Computed values

- ordered Hf0.5Zr0.5O2 (Pc), N on the O site, on the O site with 2 Hf + 2 Zr neighbours at a mean 2.19 Å, net spin 1 μB at charge +4 and 0 μB at charge +3: HSE06 (remark: it has rearranged away from the named sites; one charge is never the lowest (negative U); such barriers missed their lab check, and real ones can be far lower) classical capture barrier from the configuration-coordinate curves (electron capture at charge +4) 1.84 eV, Marcus capture barrier (electron capture at charge +4) 1.66 eV